Simulation summary

a-SiO₂ with a surface OH coverage of 4.1 per nm², reaction O-H* + Ru(EtCp)2 → O-Ru(EtCp)* + EtCpH (Ru(EtCp)2 = bis(ethylcyclopentadienyl)ruthenium) at a full inhibitor layer of HCOOH (bound by HCOOH + OH* → CHO2* + H2O; 4.1 per nm²), less one molecule per cell,, cell footprint 1.45 nm² by r²SCAN+rVV10 (remark: not checked against measurements; one patch of a glass that a learned potential made; the slab has a lower form) -> ΔE_rxn (separated reactants → adsorbed products) 1.28 eV, overall reaction energy, separated reactants to separated products 1.51 eV
Y–O bond cleavage in Y(OH)₂(H₂O)-OY(OH)₂(H₂O) (a cluster model of Y₂O₃) by HF together with H₃O⁺ in aqueous solution, microsolvated by 3 additional H2O, c(preassociated etchant) = 1 mol/L, entering ligand first adds to the metal center by r²SCAN-D4/SMD//B3LYP-D4 (remark: this method missed its lab check; rough, as its top isn't a saddle; the metal has fewer neighbors than in many solids, so may react far more easily than its film; the metal may hold too few waters; ωB97M-V's barriers on metals are below measured ones; forms with a further bridge, which can be much lower, were left out) -> Gibbs energy of activation at 25 °C taken as the largest increase from the reactants or any preceding minimum 32.7 kJ mol⁻¹, common logarithm of the transition-state theory (TST) rate per bond per second with 1 molar pre-associated etchant at 25 °C 7.1
isolated neutral Ag–I atom pair, lowest-energy state found, separate α and β spatial orbitals by scalar-relativistic r²SCAN -> ⟨S²⟩ at 0.35 Å 0.00, ⟨S²⟩ at 0.4 Å 0.00, ⟨S²⟩ at 0.45 Å 0.00, ⟨S²⟩ at 0.5 Å 2.00, ⟨S²⟩ at 0.6 Å 2.00, ⟨S²⟩ at 0.7 Å 1.01
the aqueous cleavage of the Ge-O bond of GeH(GeH3)2-OH (a cluster model of germanium) by HF2⁻, 3 further explicit waters, etchant at 1 mol/L, associative path by ωB97M-V/SMD//B3LYP-D4 (remark: this method missed its lab check; no saddle was found, so a constrained structure stands in for it) -> ΔG(separated reactants → Ge-O cleavage TS3) at 25 °C 24.7 kJ mol⁻¹
K adatom defect in free-standing monolayer h-BN by hybrid DFT (HSE06) (remark: the electrons may not be bound; lacks dispersion, which matters here; not checked against measurements) -> binding energy of the free neutral atom to the sheet (positive if bound) 0.01 eV
free-standing (001) slab of polar orthorhombic (Pca21) HfO₂ with 6 cation layers, in-plane lattice biaxially strained by -3%, c is the polar axis, negative face decorated with H⁺ and positive face with OH⁻, each at 1 per 25 Å² by PBEsol on r²SCAN+rVV10 geometries (remark: not checked against measurements; rough, as the bare film leaves this phase) -> H₂O uptake energy of the bare film, normalised to the number of charge pairs placed on its faces (negative if favourable) -0.801 eV
Si(CH₃)₂(NH₂)-NHSiH₃ (solvent: water), prior to attack on the bond marked by the dash by B3LYP-D4/C-PCM -> Si–N distance to the leaving group 1.748 Å
CH₃NCH* -> CH₃NC* + H* on δ-Ni₂Si(100) with Ni termination, in the b < a < c setting by harmonic transition-state theory on rev-vdW-DF2 (remark: this method missed its lab check on barriers) -> log10 kf(200 °C) in s⁻¹ 4.3, log10 kf(300 °C) in s⁻¹ 6.0, log10 kf(400 °C) in s⁻¹ 7.1, log10 of the reverse rate constant in s⁻¹ at 300 °C, per site at unit coverages 6.6
breaking of the Si-Ge bond in a cluster model of SiGe, Si(OH)₃-GeH₃, on reaction with HF in the aqueous phase, associative attack at 1 molar etchant, with 3 more water molecules included explicitly by r²SCAN-D4/SMD//B3LYP-D4 (remark: this method missed its lab check) -> free energy of the pre-reaction complex with respect to the isolated reactants at 25 °C 15.6 kJ mol⁻¹, relative Gibbs free energy of TS1 (Si-F bond forming and 2 H transfers, 25 °C, separated reactants set to zero) 46.6 kJ mol⁻¹, free energy of intermediate 1 (adduct) at 25 °C with respect to the separated reactants 29.9 kJ mol⁻¹, free energy of the second transition state (Si–Ge bond breaking) relative to the isolated reactants at 25 °C 47.4 kJ mol⁻¹, Gibbs energy of the 2nd intermediate with respect to the infinitely separated reactants at 25 °C (bond ruptured, new group attached to the centre) 22.2 kJ mol⁻¹, Gibbs free energy of the product complex relative to the separated reactants at 25 °C -92.2 kJ mol⁻¹
InGaZnO₄ quenched into the amorphous state at 270 K ps⁻¹, Ga atom (bonded to 4 O; 3.88 Å from the defect) at interstitial H (charge -1; as a hydroxyl; nearest metals Zn at 2.4 Å, Zn at 2.4 Å, In at 2.5 Å, Ga at 2.6 Å and In at 2.6 Å) by DFT (r2SCAN) (remark: not checked against measurements; a learned potential made the glass; metals trap two of the electrons, and in HSE06 such forms are almost never as stable as charge +1; without the cell's charged background, about 0.2 eV higher per unit of positive charge; with the core hole its sign may differ) -> ΔEB(Ga 1s, initial state) with respect to the pristine-film Ga average 0.16 eV, initial-state ΔBE(Ga 1s) vs. the same atom without the defect -0.02 eV
reaction COH* → OH* + C* on Si-terminated hexagonal MoSi2(10-11) by optB88-vdW//rev-vdW-DF2 (remark: not checked against measurements) -> ΔE of reaction with adsorbates at infinite separation -1.48 eV
the Σ73 (981)[-111] symmetric tilt grain boundary in fcc Al by DFT (r2SCAN) (remark: not checked against measurements) -> bulk cleavage energy on the grain boundary planes 2.22 J/m²
pristine TiN(100), reaction Ru(EtCp)2 → C14H17Ru* + H* (by C-H scission, with the H going to the surface's N; Ru(EtCp)2 = bis(ethylcyclopentadienyl)ruthenium), cell footprint 1.16 nm² by r²SCAN+rVV10 (remark: crowded by its periodic images) -> dTS(H–N) of the bond formed in the reaction 1.26 Å, C–H separation at the saddle point for the bond that breaks 1.49 Å, lower bound for the imaginary normal-mode frequency of the first-order saddle point 1206 cm^-1
an adlayer of atomic F on Pt(111), 1.29 nm² cell by r²SCAN+rVV10//rev-vdW-DF2 (remark: at best metastable in rev-vdW-DF2; may be far too high, as forms that rebuild the surface were set aside) -> mean formation energy per adsorbate at 19.4 per nm², against F₂(g) -1.37 eV
oxygen vacancy (V_O) close to the interface between amorphous SiO₂ and amorphous InGaZnO₄ (model 2), depth in a-SiO₂ = 5.7 Å, relative to interface 1 by HISS (remark: one site in one model; a metastable level in HSE06; the same calculation in HSE06 missed its lab check) -> (+2/+1) charge transition level above the a-InGaZnO₄ VBM 3.36 eV, (+1/0) charge transition level above the a-InGaZnO₄ VBM 0.85 eV
Σ9 (114)[1-10] symmetric tilt grain boundary in CsCl-type RhAl by DFT-PBEsol (remark: not checked against measurements) -> separation energy 3.92 J/m²
polar orthorhombic Hf₀.₅Zr₀.₅O₂ (space group Pca2_1) with 3.12% of the cations replaced by Al and 3.12% by Ta, 0 GPa, one Hf₁₅Zr₁₅AlTaO₆₄ quasirandom supercell, spatially uniform +P to −P switching, tetragonal pathway by HSE06 on r²SCAN+rVV10 geometries -> computed band-gap energy (at the transition state) 5.56 eV
SiH* on F-precovered Mo(110), 10.7 F nm⁻², 1.12 nm² of surface per periodic cell by rev-vdW-DF2 (remark: this method missed its lab check on clean surfaces; the layer rearranges into a higher form than its reference, and a lower one may exist; the layer has a lower arrangement that the search missed) -> ΔE_form (ref. SiH₄(g) and H₂(g)) -1.14 eV, change in E_ads with respect to the pristine surface (positive = less strongly bound) 0.35 eV
bare (001)-oriented monoclinic WO₃ surface, ordered monolayer of the carboxylic acid C5H10O2 (R-COOH → RCOO* + H*, R = butyl, H* on a surface anion), packing density 1.84 molecules/nm², 1 per supercell by rev-vdW-DF2 (remark: protons moved, so the layer isn't quite the equation's product) -> number of gauche defects in the tails 0 per cell, mean molecule–substrate bond count 1 per molecule, adsorbate–substrate bond distance r(O–W) 2.20 Å
w-aluminium nitride, Al-site Li by DFT (r2SCAN) (remark: this charge state isn't settled) -> QTAIM charge of the Li atom with the defect in the 0 charge state 0.87 e
H-atom loss on electron ionization of gaseous InHBr₂ (products: InBr₂⁺ + H + 2 e⁻) by CCSD(T)//ωB97X-D3(BJ) (remark: not checked against measurements) -> thermodynamic threshold energy at 0 K 10.61 eV
structurally amorphous Ta₄₈Si₁₂N₄₀, melt-quench model by r²SCAN on PBEsol geometries (remark: a learned potential made the glass) -> rough Ta-derived fraction of the atom-projected DOS at the Fermi level 87 %, rough Si-derived fraction of the atom-projected DOS at the Fermi level 3 %, rough N-derived fraction of the atom-projected DOS at the Fermi level 10 %
the reaction TiHF3* + H* → TiF3* + H2* on Al-terminated γ-TiAl(110) by harmonic transition-state theory on rev-vdW-DF2 (remark: this method missed its lab check on barriers; the saddle is only one stage's, and another may be higher; DFT didn't follow the whole path) -> base-10 logarithm of the per-site forward rate constant in s⁻¹ at 200 °C and unit coverages -0.7, base-10 logarithm of the per-site forward rate constant in s⁻¹ at 300 °C and unit coverages 1.8, base-10 logarithm of the per-site forward rate constant in s⁻¹ at 400 °C and unit coverages 3.6, log10 of the reverse rate constant in s⁻¹ at 300 °C, per site at unit coverages 8.2
β-Si3N4 (P63/m), Al on Si's site next to interstitial O, charge +1, spin 1, about C1 symmetry, nucleus: Si with 4 N at 1.72 to 1.74 Å, 3.49 Å from the atom with the most spin by r²SCAN on HSE06 geometries -> net spin within the atom's Voronoi cell 0.003 electrons